First-principles data

We ran RPBE//rev-vdW-DF2 on dmap adsorbed on Ni/Si-terminated NiSi(111) precovered with 13.0 Si per nm² (1.54 nm² cell, dmap: 1-dimethylamino-2-propoxide) (remark: the same calculation in rev-vdW-DF2 missed its lab check on clean surfaces; the search may have missed a lower arrangement of the layer) and found that its formation energy (against CH4(g), H2O(g), NH3(g) and H2(g)) is 5.26 eV.

When the Zr-vacancy pair ($\mathrm{Zr_{Sc}}$–$\mathrm{V_{Sc}}$) in cubic Sc$_{2}$O$_{3}$ (Ia$\bar{3}$) (charge -2, on the Sc site with 6 O at 2.12 Å and the Sc site with 6 O at 2.08 to 2.16 Å, atom: O with 3 Sc at 1.97 to 2.08 Å, 2.4 Å from the defect) is calculated with r2SCAN, the Bader charge of O (ground state) is -1.31 e and the change in the Bader charge of O (from the perfect crystal) is 0.07 e.

When a surface Si atom (bonded to 3 Si, and to I of the adsorbate; 1.9 Å below the adsorbate-free surface's top heavy atom) beside reacted TiI4 (split into ClI3Ti (with Cl from the slab, with no bond to the surface) and I (on Si)) on dimerized Si(100) (2×1) with a monolayer of Cl, one on each dimer atom (surface coverage 0.85 nm⁻²) is calculated with r2SCAN on r2SCAN+rVV10 geometries (remark: other products may be lower), the Bader charge of Si (ground state) is 0.52 e and the Bader charge of Si (with the core hole, counting its charge) is -0.94 e.

When the band of the twist of CH2 bonded to C and N (mixed with the wag of CH2 bonded to C and N; the higher in wavenumber of 2 such; one mode per cell) at the reacting site before the step O-H* + O-SiH2(NEt2)* → (O)2SiH2* + HNEt2 (earlier: SiH2(NEt2)2 binds at O-H and loses NEt2 as HNEt2) on amorphous InGaZnO4 with 6.9 OH per nm² (1.2 nm² cell) is calculated with rev-vdW-DF2 (remark: such values missed their lab check in r2SCAN+rVV10; one small patch, and a learned potential made the glass), the harmonic wavenumber is 1316 cm-1.

When MoO$_{2}$I$_{2}$(ads) on the mixed Mo–Si termination of tetragonal MoSi$_{2}$(110) is calculated with detailed balance with unit sticking on optB88-vdW//rev-vdW-DF2 (remark: the same calculation in rev-vdW-DF2 missed its lab check on binding energies), the log10 of the desorption rate constant in s⁻¹ (200 °C) is -28.2, the log10 of the desorption rate constant in s⁻¹ (300 °C) is -20.1 and the log10 of the desorption rate constant in s⁻¹ (400 °C) is -14.5.

When the reaction O-AlEt2* + H2O2 → O-AlEt(OOH)* + C2H6 (co-reactant's ligand exchange; following O-H* + AlEt3 → O-AlEt2* + C2H6; the grafted Al is bonded to one O and one OH of the surface) on α-cristobalite SiO$_{2}$(101) surface with 4.9 single silanol groups/nm² (A$_{cell}$ = 1.63 nm²) is calculated with transition-state theory on r2SCAN+rVV10 (remark: this method missed its lab check on barriers), the log10 of the rate of crossing the barrier in s⁻¹ (from the gas at 1 Torr, per free site, 200 °C) is 4.0, the log10 of the rate of crossing the barrier in s⁻¹ (from the gas at 1 Torr, per free site, 300 °C) is 3.4, the log10 of the rate of crossing the barrier in s⁻¹ (from the gas at 1 Torr, per free site, 400 °C) is 3.0, the log10 of the rate constant of crossing the barrier in s⁻¹ (from the adsorbed state, 100 °C) is 5.4, the log10 of the rate constant of crossing the barrier in s⁻¹ (from the adsorbed state, 200 °C) is 6.9 and the log10 of the rate constant of crossing the barrier in s⁻¹ (from the adsorbed state, 300 °C) is 7.9.

We ran r2SCAN on Na substituting for W in cubic WN (Pm$\bar{3}$m) and found that its Bader charge of Na is 0.79 e, its magnetic moment of Na is 0 μB, its relaxation volume is 2.5 Å³ and its shortest Na-N distance is 2.15 Å.

We ran HSE06 on the H-decorated V_O near the interface between the (001) face of monoclinic HfO$_{2}$ and amorphous SiO$_{2}$ (distance from interface 1 into the amorphous SiO$_{2}$: 0.6 Å) (remark: one site in one model; its rebonding leaves an atom further out short of a bond; not checked against measurements) and found that its binding energy (positive if bound) relative to a free H atom (charge -1 before and after) is 2.91 eV and its binding energy (positive if bound) relative to a free H atom (Fermi level at the CBM of monoclinic HfO2) is 2.91 eV.